Simulation summary

The recoil ejection of SiCl from the surface of hydrogen-terminated silicon (100)-(2×1) with singly capped dimer atoms and 3.4 × 10¹⁴ cm⁻² of chlorine in place of hydrogen (kick along the outward normal to the group SiCl as a whole, which has 3 Si-Si bonds to the surface and whose Si lies 1.96 Å below the highest atom, 1.18 nm² cell at 0 K, one trajectory after a recoil of 10.13 eV) was studied in r²SCAN molecular dynamics, where its m(SiCl) within the atomic spheres at t = 9.46 fs equals 0.00 μ_B, its m(SiCl) within the atomic spheres at t = 19.61 fs equals 0.00 μ_B, its m(SiCl) within the atomic spheres at t = 32.69 fs equals 0.00 μ_B, its m(SiCl) within the atomic spheres at t = 47.8 fs equals 0.00 μ_B, its m(SiCl) within the atomic spheres at t = 65.4 fs equals 0.00 μ_B and its m(SiCl) within the atomic spheres at t = 85.2 fs equals 0.00 μ_B.